Computed values

## (2H)_O in low-density a-InGaZnO₄ (density 5.24 g/cm³)
DD-PBE0 results
remark: a learned potential made the glass; not checked against measurements
spread (1σ) of the +2/0 defect transition level over sites: 0.10 eV
site-to-site variation (standard deviation) of the +2/0 level, after any energetically favourable hop at each charge: 0.28 eV